Computed values

- In-Ga-Zn oxide (amorphous, 1:4:1 metal atomic ratio), Ga atom (bonded to 4 O; 3.22 Å from the defect) at an O vacancy holding one H (charge -1; as H on metal; the missing O was bonded to 1 In and 2 Ga; nearest metals Ga at 1.7 Å, In at 1.8 Å, Ga at 2.3 Å, Ga at 3.2 Å and Ga at 3.3 Å): HSE06 on r²SCAN geometries (remark: such values missed their lab check; a learned potential made the glass; metals trap two of the electrons, and in HSE06 such forms are almost never as stable as charge +1) ⁷¹Ga quadrupolar coupling constant C_Q -13.5 MHz
- amorphous Ga-Zn oxide (Ga:Zn = 1:2), Ga atom (neighbours O at 1.79, 1.83, 1.92 and 1.93 Å; nearest metal Zn at 2.93 Å; 2.41 Å from the defect) at interstitial H (charge +1; as a hydroxyl; nearest metals Ga at 2.4 Å, Zn at 2.5 Å, Zn at 2.6 Å, Ga at 2.8 Å and Zn at 3.1 Å): HSE06 on r²SCAN geometries (remark: such values missed their lab check; a learned potential made the glass) ⁷¹Ga quadrupolar coupling constant C_Q 22.5 MHz, asymmetry parameter of the nuclear quadrupole interaction 0.68
- SiOCN (amorphous, 11 at% H, model formula Si$_{40}$O$_{40}$N$_{18}$C$_{10}$H$_{14}$), reaction Si-O + NH3 → Si-NH2 + H-O of one molecule with one Si-O bond, at one 1.63 Å bond picked as typical, with the attacked Si bonded to 1 O, 2 N and 1 C, and the leaving O to 2 Si at an angle of 114° to the bond, with the molecule beside it, before it reacts: r²SCAN+rVV10 (remark: the glass is a bond-switching model) leaving-group distance d(Si–O_lg) at the attacked Si 1.64 angstrom, Si(attacked)–N(molecule) distance 4.60 angstrom, N(molecule)–H(transferred) distance 1.02 angstrom, internuclear distance r from the migrating H to the leaving-group O 2.27 angstrom
- amorphous ternary oxide containing gallium and zinc in a mole ratio of 1 to 1, O atom (bonded to 2 Ga and 2 Zn; 3.66 Å from the defect) at interstitial H (charge +1; as a hydroxyl; nearest metals Ga at 2.2 Å, Zn at 2.4 Å, Zn at 2.5 Å, Zn at 2.6 Å and Ga at 2.7 Å): r²SCAN (remark: not checked against measurements; a learned potential made the glass; without the cell's charged background, about 0.2 eV higher per unit of positive charge; with the core hole its sign may differ) initial-state O 1s core-level binding energy shift relative to the O average in the defect-free film -0.24 eV, initial-state contribution to the O 1s binding energy shift, referenced to the same atom with no defect present 0.18 eV